First-principles data

We ran DFT-r2SCAN on IrZnGa intermetallic in Fdd2 and found that its energy above the convex hull of competing phases is 11 meV per atom and its Fermi-level density of states is 0.09 per eV per atom.
When rock-salt gadolinium mononitride is calculated with DFT-r2SCAN, the density ρ is 9.24 g cm⁻³, the atomisation energy per atom is 6.18 eV per atom and the Fermi-level density of states is 0.03 per eV per atom. In the lab, it shows a density of 9.1 g/cm³ (NaCl type).
We ran r2SCAN+D4 on S5O8Cl6 in C2 and found that its V/N is 20 Å^3/atom.
We ran DFT-HSE06 on MnGaSb2O6 in P1 and found that its calculated min. direct gap is 2.50 eV.
When LaZrSbO6 in P312 is calculated with DFT-r2SCAN, the density ρ is 5.69 g cm⁻³, the energy above the convex hull of competing phases is 50 meV per atom and the atomisation energy per atom is 6.16 eV per atom.
When Rb2GdCl5 in Cmcm is calculated with r2SCAN+rVV10, the ΔHf is -2.5 eV per atom.
When sodium manganese chromium oxide (NaMnCrO4) in Imma is calculated with r2SCAN+U, the density ρ is 4.22 g cm⁻³.
We ran r2SCAN0 on magnesium metasilicate post-perovskite in Cmcm and found that its calculated band gap is 8.7 eV. Experimentally, MgSiO3 (enstatite, Pbca) has a band gap of 8.8 eV (300 K, normal-incidence specular reflectance).
When barium palladium telluride (Ba2PdTe) in R-3m is calculated with r2SCAN+rVV10, the density ρ is 5.50 g cm⁻³, the energy above the convex hull of competing phases is 131 meV per atom and the atomisation energy per atom is 4.06 eV per atom.
We ran DFT-r2SCAN on KCu2H3O2(SeO4)2 in C2/m and found that its V/N is 11 Å^3/atom.
We ran DFT-r2SCAN on TiMnCuBe3 intermetallic in R3m and found that its total magnetic moment per atom is 0.0 μB per atom.
We ran DFT-r2SCAN on LuBi(BO3)2 in P-1 and found that its density ρ is 6.91 g cm⁻³ and its atomisation energy per atom is 6.22 eV per atom.
We ran DFT-r2SCAN on mercury tin fluoride (Hg2SnF6) in C2/m and found that its ΔHf is -2.1 eV per atom.
We ran DFT-PBE on PbFeO2F in P4mm and found that its total magnetic moment per atom is 0.0 μB per atom.
We ran DFT-r2SCAN on YBi3 in P63/mmc and found that its density ρ is 9.82 g cm⁻³, its energy above the convex hull of competing phases is 207 meV per atom, its atomisation energy per atom is 3.10 eV per atom and its Fermi-level density of states is 0.52 per eV per atom.
We ran r2SCAN+rVV10 on manganese iron chloride (MnFe2Cl7) in P1 and found that its ΔHf is -1.3 eV per atom.